First-principles data

Within r2SCAN+rVV10, the etch step (*Si)2SiCl2 + HCl(g) → (*Si)SiCl3 + *SiH (HCl breaking the Si-Si back bond; once the site has reacted with 1 HCl) on (100)-oriented Si0.5Ge0.5 with a 2×1 surface whose dimer atoms each carry one Cl (Si site with initial bond lengths Si–Cl 2.06 and 2.07 Å, Si–Si 2.36 and 2.38 Å, cleavage of the 2.38 Å bond, 1.22 nm² surface cell) (remark: includes the strain of a crowded layer; one random arrangement of the alloy; other bonds change too) is found to have a change in the cell's outward dipole (at the transition state, from the surface before the step) of -0.02 e Å, a Hirshfeld charge of the reacting Cl atom (at the transition state) of -0.08 e and a Hirshfeld charge of the reacting H atom (at the transition state) of -0.02 e.
Within r2SCAN+rVV10, the etch step (*Si)2SiBr2 → the surface without it + SiBr2(g) (SiBr2 leaving; once the site has reacted with 1 HBr) on Si(111) surface with each topmost Si atom bonded to one H atom (1.15 nm² slab model) is found to have a change in the cell's outward dipole (after the step, with any gaseous product gone, from the surface before the step) of 0.19 e Å.